[r2SCAN+rVV10] Cu(001) on BaO-ended BaZrO3(001) (cubic perovskite structure): interlayer distance at the interface = 2.44 Å
[r2SCAN+rVV10 with HSE06 band edges] I4/mcm TlInSe2(100)/Pmn21 Ag3PSe4(010): valence band discontinuity ΔEv (positive if higher in TlInSe2) = -0.126 eV, conduction band discontinuity ΔEc (positive if higher in TlInSe2) = -0.505 eV
[r2SCAN+rVV10] P42/mnm RuIn3(100) grown on P41212 TeO2(110): work of separation W_sep = 1.84 J/m², minimum atom–atom distance between film and substrate = 2.02 Å, interface dipole (ID) = -0.968 eV
[r2SCAN+rVV10 with HSE06 band edges] Fm-3m Ag(111) on Fm-3m CaF2(111) (remark: this method failed a lab check: a barrier's change between two metals on one substrate): φBn = 3.64 eV, φBp = 5.85 eV
[r2SCAN+rVV10 with HSE06 band edges] Pnma Sb2Se3(100)/I4/mmm La2O2Te(101): valence band discontinuity ΔEv (positive if higher in Sb2Se3) = -1.18 eV, conduction band discontinuity ΔEc (positive if higher in Sb2Se3) = -2.45 eV
[r2SCAN+rVV10] P63/mmc SrCuAs(10-10) grown on F-43m GaSb(100): work of separation W_sep = 1.08 J/m², minimum atom–atom distance between film and substrate = 2.51 Å, interface dipole (ID) = -0.386 eV
[r2SCAN+rVV10 with HSE06 band edges] Im-3m Fe(110) on I-42d CuAlTe2(110), lattice match 2 (remark: this method failed a lab check: a barrier's change between two metals on one substrate): φBn = 1.21 eV, φBp = 0.900 eV
[r2SCAN+rVV10] Fddd TiGe2(111) on Fm-3m Cu(100), fit 4: work of separation W_sep = 2.67 J/m², minimum atom–atom distance between film and substrate = 2.29 Å, Φ(TiGe2) − Φ(Cu) = -0.169 eV
[r²SCAN] Mn/a-SiO2 interface (remark: a learned potential made the glass): effective metal work function = 4.24 eV, Φm of the separated electrode = 4.37 eV, ideal work of separation with unrelaxed surfaces = 1.30 J/m²
[r2SCAN+rVV10] Pm-3m NbIr3(111) on Pm-3m ZrRh3(111): work of separation W_sep = 5.90 J/m², minimum atom–atom distance between film and substrate = 2.68 Å, Φ(NbIr3) − Φ(ZrRh3) = 0.805 eV
[r2SCAN+rVV10] P63/mmc LiO(0001) grown on R-3m CuInO2(11-20): work of separation W_sep = 1.28 J/m², minimum atom–atom distance between film and substrate = 1.80 Å, interface dipole (ID) = -1.98 eV
[r2SCAN+rVV10] Fm-3m Ar(111) grown on P42/nmc HfO2(101): work of separation W_sep = 0.216 J/m², minimum atom–atom distance between film and substrate = 3.48 Å, interface dipole (ID) = -0.360 eV
[r2SCAN+rVV10] P21/m Nb2Se3(10-1) grown on Ibam Ba2ZnBi2(010): minimum atom–atom distance between film and substrate = 3.11 Å, interface dipole (ID) = 1.87 eV
[r2SCAN+rVV10] Pnma Na2S5(011) grown on P2/c InTaO4(110): work of separation W_sep = 0.453 J/m², minimum atom–atom distance between film and substrate = 2.33 Å, interface dipole (ID) = -0.812 eV
[r2SCAN+rVV10] Cmcm ZrGe2(010) grown on P-3m1 HfS2(0001) (remark: this method failed a lab check: work of separation): work of separation W_sep = 1.25 J/m²
[a dielectric-dependent hybrid + spin-orbit coupling] La0.5Bi0.5Ga0.5Y0.5O3/LaY0.5Ga0.5O3 interface on a (001) KTaO3 substrate: valence band discontinuity ΔEv (positive if higher in La0.5Bi0.5Ga0.5Y0.5O3) = 0.748 eV, theoretical energy gap of La0.5Bi0.5Ga0.5Y0.5O3 = 3.93 eV, theoretical energy gap of LaY0.5Ga0.5O3 = 6.77 eV
[r2SCAN+rVV10 with HSE06 band edges] Fm-3m BaO(100)/P31c Si3N4(10-10): valence band discontinuity ΔEv (positive if higher in BaO) = 1.46 eV, conduction band discontinuity ΔEc (positive if higher in BaO) = -1.45 eV
[r2SCAN+rVV10] C2/m CuAl(001) grown on I-42d CuAlTe2(110), lattice match 2 (remark: this method failed a lab check: work of separation): work of separation W_sep = 1.32 J/m²
[r2SCAN+rVV10 with HSE06 band edges] Pm-3m HfRu(111) on C2/c VS4(11-1) (remark: this method failed a lab check: a barrier's change between two metals on one substrate): φBn = 0.975 eV, φBp = 0.584 eV
[r2SCAN+rVV10] two-layer CoI2 (remark: this method failed a lab check: normal stiffness): interlayer normal stiffness = 37.8 GPa/nm
[r2SCAN+rVV10] I4/mmm MoSi2(001) grown on Pnma Ca3SiO(001): minimum atom–atom distance between film and substrate = 2.79 Å, interface dipole (ID) = 2.35 eV
[r2SCAN+rVV10 with HSE06 band edges] I-42d CuInTe2(110)/Cmc21 Mg2PN3(100): valence band discontinuity ΔEv (positive if higher in CuInTe2) = 0.422 eV, conduction band discontinuity ΔEc (positive if higher in CuInTe2) = -3.90 eV
[r2SCAN+rVV10] Pm-3m ZrRu(110) grown on Fm-3m Cu(100), lattice match 4: work of separation W_sep = 3.55 J/m², minimum atom–atom distance between film and substrate = 2.52 Å, Φ(ZrRu) − Φ(Cu) = -0.304 eV
[r2SCAN+rVV10 with HSE06 band edges] P-3m1 HfS2(0001)/Cmc21 Ag2GeS3(100): valence band discontinuity ΔEv (positive if higher in HfS2) = -0.791 eV, conduction band discontinuity ΔEc (positive if higher in HfS2) = -0.565 eV
[r2SCAN+rVV10] Pm-3m CoGa(110) grown on P21/c La2Si2O7(011): minimum atom–atom distance between film and substrate = 1.96 Å, interface dipole (ID) = 2.17 eV
[r2SCAN+rVV10 with HSE06 band edges] F-43m GaAs(110)/F-43m SiGe(110), lattice match 2: valence band discontinuity ΔEv (positive if higher in GaAs) = -0.292 eV, conduction band discontinuity ΔEc (positive if higher in GaAs) = 0.00533 eV
[r²SCAN] amorphous SiO2/HfO2 with an oxide layer of 75% B and 25% V (remark: a learned potential made the glass): threshold voltage shift ΔVth = -0.176 V, increase in stack thickness = 2.62 Å, energy difference ΔE per cation relative to the parent oxide crystal = 0.068 eV
[r2SCAN+rVV10 with HSE06 band edges] Fm-3m RbBr(110)/Pm-3m KMnF3(110): valence band discontinuity ΔEv (positive if higher in RbBr) = -0.0323 eV, conduction band discontinuity ΔEc (positive if higher in RbBr) = 0.251 eV
[r2SCAN+rVV10 with HSE06 band edges] P-3m1 MgBr2(0001)/Cmcm BaPdS2(110), lattice match 2: valence band discontinuity ΔEv (positive if higher in MgBr2) = -3.80 eV, conduction band discontinuity ΔEc (positive if higher in MgBr2) = 0.455 eV
[HSE06 + spin-orbit coupling] Al0.5In0.5As/In0.875Ga0.125As0.625P0.375 interface on a (001) InAs0.75P0.25 substrate: conduction band discontinuity ΔEc (positive if higher in In0.875Ga0.125As0.625P0.375) = -0.472 eV, valence band discontinuity ΔEv (positive if higher in Al0.5In0.5As) = -0.0796 eV, theoretical energy gap of Al0.5In0.5As = 1.14 eV, theoretical energy gap of In0.875Ga0.125As0.625P0.375 = 0.584 eV
[r2SCAN+rVV10] Pmc21 AlInN2(100) [wurtzite (11-20)] on Fd-3m Si(110): work of separation W_sep = 2.48 J/m², minimum atom–atom distance between film and substrate = 1.73 Å, interface dipole (ID) = -1.01 eV
[r2SCAN+rVV10 with HSE06 band edges] Pm-3m Pd3Sn(100) on Pnma BaH2(100) (remark: this method failed a lab check: a barrier's change between two metals on one substrate): φBn = 1.68 eV, φBp = 2.21 eV